Calculated properties

| Formula | Symmetry | Method | Result |
|---|---|---|---|
| rhombohedral La4CH2Br2 | R-3m, #166 | DFT (r2SCAN) | rms group velocity of electrons at the Fermi energy 3.23 10⁵ m/s; ω_p,mid/ω_p,min 3.0 |
| trigonal SrGaSbO | P3m1, #156 | DFT (r2SCAN) | atomic volume 23.6 Å³/atom |
| tetragonal LiZn2FeO4 | I4/mmm, #139 | a learned potential, Reuss's bound at 300 K, on a structure that the potential relaxed and DFT didn't | bulk modulus in the Reuss approximation at 300 K computed with a machine-learned force field 160.8 GPa |
| orthorhombic TaPdAu2 | Pmmn, #59 | DFT (r2SCAN) | atomic volume 16.5 Å³/atom |